DFT results

## TbAuIn intermetallic (P6̄2m)
r2SCAN meta-GGA results
ε″ (interband, 3 eV): 18
ε″ (interband, 5 eV): 5.7

## scandium manganese phosphide ScMnP (P6̄2m)
r2SCAN meta-GGA results
incompressibility: 115 GPa

## Nb2Se (P4/nmm)
r²SCAN+rVV10 results
G-modulus: 46.9 GPa
E: 118 GPa
Poisson's ratio (μ): 0.26
crystallographic density D_x: 7.71 g/cm3
bulk modulus −V(∂P/∂V): 63.6 GPa
universal anisotropy: 2.9

## zinc gallium chloride ZnGa₂Cl₆ (C2/c)
r²SCAN + spin-orbit coupling results
magnitude of the valence-band spin splitting: 0.00 meV
linear-in-k valence-band spin-splitting parameter: 0.00 eV Å
conduction-band spin splitting Δ_c: 0.00 meV
linear spin-splitting coefficient of the conduction band: 0.00 eV Å

## rubidium sodium yttrium iodide RbNa₂YI₆ (C2)
r²SCAN+rVV10 results
Bader volume averaged over Rb sites: 28.5 Å3
Bader volume averaged over Na sites: 10.5 Å3
Bader volume averaged over Y sites: 16.1 Å3
Bader volume averaged over I sites: 55.7 Å3

## palladium zinc arsenide Pd₅Zn₂As (Pbam)
r2SCAN meta-GGA results
closest Pd–As contact distance: 2.48 Å
closest Pd–Zn contact distance: 2.56 Å

## Ba₂Ag₄GeSb₃ (P4̄m2)
r²SCAN+rVV10 results
Ba 5p orbital occupancy per atom: 6.0
occupied Ba 5p band centre relative to E_F: -13.60 eV
Ag 4d orbital occupancy per atom: 9.8
occupied Ag 4d band centre relative to E_F: -4.94 eV
Ge 4s orbital occupancy per atom: 1.8
occupied Ge 4s band centre relative to E_F: -7.88 eV

## bismuth copper oxide BiCuO₂ (Immm)
r2SCAN meta-GGA results
enthalpy of formation: -0.92 eV atom⁻¹

## diarsenic pentoxide (As₂O₅) (P2₁2₁2₁)
r²SCAN shifted to the HSE06 gap results
static refractive index n(0): 1.81
ion-clamped dielectric constant: 3.27
refractive index at 589 nm: 1.84
Δn (long-wavelength limit): 0.022
birefringence at 589 nm: 0.022
Abbe number: 41

## BaLaCuTeSe₂ (Pnma)
r²SCAN+rVV10 results
occupied Cu 3d band centre relative to the VBM: -1.85 eV
Te 5s orbital occupancy per atom: 1.7
occupied Te 5s band centre relative to the VBM: -10.46 eV
Te 5p orbital occupancy per atom: 4.9
occupied Te 5p band centre relative to the VBM: -2.11 eV
Se 4p orbital occupancy per atom: 4.9

## lithium beryllium phosphide LiBeP (P4/nmm)
r2SCAN meta-GGA results
average net Bader charge per Li atom: 0.88 e
average net Bader charge per Be atom: 1.61 e
average net Bader charge per P atom: -2.49 e

## Li₂InIO₆ (R3)
r2SCAN meta-GGA results
VB1–VB2 splitting: 0.04 eV